PET-OMat-S (machine-learned potential) predicts that CaO2 in C2/c ((001)-plane biaxial strain: -4.5%) has an energy relative to the unstrained cell of 32.69 meV/atom and a mean in-plane stress, positive in tension of -9.613 GPa.

HSE06 gives MnCo7 in Fm-3m a lowest optical phonon at the zone centre (negative if imaginary) of 147.2 cm⁻¹.

PET-OMat-S (machine-learned potential) predicts that Ni2Li in P-3m1 has a volume of 11 Å³/atom.

LAK predicts that Al5PSb4 in I-4 ((001)-plane biaxial strain: +2.4%) has a volume of 29 Å³/atom.

vdW-DF3-opt1 gives Hf2RhCu3 in P4mm (under 16 GPa pressure) a volume of 14 Å³/atom.

r²SCAN predicts that MoSTe in C2/m has a density of states within about 0.2 eV of the Fermi level of 0.333 states/eV per atom.

rVV10 predicts that Al2Se2S in Cm has a bulk modulus of 40 GPa.

HSE06+BSE predicts that CsNa2F3 in Immm has a binding energy of the lowest direct exciton of 1.515 eV, an energy of the lowest bright exciton of 6.265 eV and a refractive index at 589 nm with excitons of 1.545.

PBEsol predicts that Cs2AcLaSeS3 in Pm has a volume of 34 Å³/atom.

r2SCAN+D3(BJ) gives Sr2AlBiO6 in I4/m a volume of 12 Å³/atom.

mBJ predicts that Ti3Pt3Ge2C in I-4m2 has a theoretical smallest direct gap of 1.044 eV.

HSE06 predicts that Mg3ZnCd2Cl6 in C2/m has a mean distance from Cd to its 12 nearest neighbours of 4.038 Å and a mean distance from Zn to its 12 nearest neighbours of 4.038 Å.

HSE06 predicts that Ge2SeTe in R3m (-1.5% axial strain in the [1-100] direction) has a theoretical band gap of 0.3 eV.

HSE06 predicts that PtAl3 in P6_3/mmc has a theoretical band gap of 0.0 eV.

PBEsol predicts that A15 V3Au in Pm-3n (+0.8% biaxial strain in the (110) plane) has a lowest optical phonon at the zone centre (negative if imaginary) of 81.18 cm⁻¹.

PBEsol+D3 predicts that ICl3 in P-1 (remark: without LO-TO splitting) has a highest zone-center phonon of 333 cm-1.